[r2SCAN] SrLaAl (P6₃/mmc): PDOS(E_F) of strontium 4d orbitals per eV per atom of Sr = 0.12, PDOS(E_F) of lanthanum 5d orbitals per eV per atom of La = 0.32, PDOS(E_F) of lanthanum 4f orbitals per eV per atom of La = 0.028, PDOS(E_F) of aluminum 3p orbitals per eV per atom of Al = 0.17